Computed values

## SnNiN2 [I-42d]
r2SCAN results
density: 6.679 g/cm³
mean distance to the nearest neighbour: 1.987 Å
lattice constant a: 4.628 Å
lattice constant c: 9.536 Å
mean distance from the Ni site to its 4 nearest neighbours: 1.947 Å

## Ag2HgSnS2Se2 [Amm2]
r2SCAN results
density: 5.968 g/cm³
mean distance to the nearest neighbour: 2.512 Å
lattice constant a: 8.348 Å
lattice constant b: 8.323 Å
lattice constant c: 12.13 Å

## AgNi3Al4 [P4/mmm]
r2SCAN results
density: 6.370 g/cm³
mean distance to the nearest neighbour: 2.499 Å
lattice constant a: 5.897 Å
lattice constant c: 2.938 Å
mean distance from the Ag site to its 8 nearest neighbours: 2.658 Å

## Fe4PtMn3 [C2/m]
PBEsol results
remark: doubtful
density: 10.83 g/cm³
mean distance to the nearest neighbour: 2.427 Å
lattice constant a: 8.011 Å
lattice constant b: 3.515 Å
lattice constant c: 7.066 Å
β of the conventional cell: 116.0 °

## NiPtFe6 [P4/mmm], P4/mmm chemical order, 67% hetero-pairs
PBEsol results
density: 10.34 g/cm³
mean distance to the nearest neighbour: 2.457 Å

## Bi4Ag3La3 [I-43d]
PBEsol results
density: 9.687 g/cm³
mean distance to the nearest neighbour: 2.961 Å
lattice constant a: 10.26 Å
mean distance from the Ag site to its 8 nearest neighbours: 3.013 Å

## AlIn4N2As3 [Cm]
r2SCAN results
density: 5.612 g/cm³
mean distance to the nearest neighbour: 2.287 Å
lattice constant a: 6.695 Å
lattice constant b: 4.001 Å
lattice constant c: 16.48 Å
β of the conventional cell: 97.71 °

## Re5Ta4Ti [P4/mmm]
r2SCAN results
density: 17.71 g/cm³
mean distance to the nearest neighbour: 2.739 Å
lattice constant a: 3.175 Å
lattice constant c: 15.84 Å
mean distance from the Re site to its 8 nearest neighbours: 2.748 Å

## TaZr5 [P-62m]
r2SCAN results
density: 7.846 g/cm³
mean distance to the nearest neighbour: 3.089 Å
lattice constant a: 5.525 Å
lattice constant c: 5.100 Å
mean distance from the Zr site to its 12 nearest neighbours: 3.174 Å

## ReRb2CsO4 [I-42m]
PBEsol results
density: 5.377 g/cm³
mean distance to the nearest neighbour: 2.210 Å

## Lu2AsSb [R-3m]
r2SCAN results
density: 8.913 g/cm³
mean distance to the nearest neighbour: 2.908 Å
lattice constant a: 4.143 Å
lattice constant c: 20.55 Å
mean distance from the Lu site to its 6 nearest neighbours: 2.944 Å

## Au7Zn2 [P-31m]
r2SCAN results
density: 16.45 g/cm³
mean distance to the nearest neighbour: 2.721 Å
lattice constant a: 5.149 Å
lattice constant c: 6.637 Å
mean distance from the Zn site to its 12 nearest neighbours: 2.843 Å

## W8Ta2Zr [C2/m]
r2SCAN results
density: 17.45 g/cm³
mean distance to the nearest neighbour: 2.743 Å
lattice constant a: 16.45 Å
lattice constant b: 3.198 Å
lattice constant c: 7.221 Å
β of the conventional cell: 105.4 °

## HfV2BaO6 [P4/mmm]
r2SCAN results
density: 7.453 g/cm³
mean distance to the nearest neighbour: 2.057 Å
lattice constant a: 3.893 Å
lattice constant c: 7.550 Å
mean distance from the Hf site to its 12 nearest neighbours: 2.562 Å

## Pt2PdTi3Si3 [P3m1]
r2SCAN results
density: 7.766 g/cm³
mean distance to the nearest neighbour: 2.514 Å
lattice constant a: 4.073 Å
lattice constant c: 10.78 Å
mean distance from the Pd site to its 8 nearest neighbours: 2.609 Å

## Y4SiPTeSe [Imma], C2/m chemical order, 50% hetero-pairs
r2SCAN results
density: 5.065 g/cm³
mean distance to the nearest neighbour: 2.878 Å
lattice constant a: 8.291 Å
lattice constant b: 8.350 Å
lattice constant c: 11.77 Å